NiAs-type MgTe in P63/mmc, (10-10) surface, 14.5 Å film; PBE+D4; ionization energy: 5.62 eV